{"compound": "tetragonal Hf4Zn", "space_group": "No. 139", "method": "r²SCAN", "N(EF) with SOC [per eV per atom]": 1.01, "SOC-corrected cohesive energy [eV atom⁻¹]": 5.19}